At the PBE level, Mn2Ni in I4/mmm, no. 139 (remark: not the ground state) shows a formation energy per atom of 0.05 eV/atom. At the PBE level, Ca3Mn2Ga2 in Pbcm, no. 57 shows a formation energy per atom of -0.09 eV/atom. At the r2SCAN level, Co3Fe in P-3m1, no. 164 (remark: doubtful: it includes the strain energy of another functional's geometry) shows a formation energy per atom of 0.03 eV/atom. According to LDA, Tl2ZnCl4 in P21 (remark: doubtful: it relaxed to a cell whose proportions differ from the given one's by over 8%) has a formation energy per atom of -1.17 eV/atom. According to PET-OMat-S (machine-learned potential), La2PdNiGa4 in Amm2, no. 38 has a formation energy per atom of -0.68 eV/atom. At the PBE level, ordered Hf0.75Zr0.25Se2 in I-42m, no. 121 (remark: doubtful: it includes the strain energy of another functional's geometry) shows a formation energy per atom of -1.08 eV/atom. According to SCAN, sodium yttrium chloride (Na3YCl6) in Fm-3m, no. 225 (remark: doubtful: it includes the strain energy of another functional's geometry) has a formation energy per atom of -2.16 eV/atom. According to LDA, a sheet of ZrSeTe (remark: doubtful: it includes the strain energy of another functional's geometry) has a formation energy per atom of -0.90 eV/atom.